crystal  space group  system  theory  remark  calculated bandgap [eV]  expt.
Al₂LuLaO₆  R32  -  hybrid DFT (HSE06)  -  6.60  -
InScO3  R3c  at 20 GPa  PBEsol0  -  5.63  -
RuSe2  Pa-3  -  GW (G0W0 from PBE)  doubtful: the gap is so narrow that the bands may be crossed or inverted  0.04  optical gap 1.0 eV (pyrite, polycrystal)
delta-tungsten mononitride  P-6m2  +2% biaxial strain in the (0001) plane  DFT (PBEsol)  -  0.00  -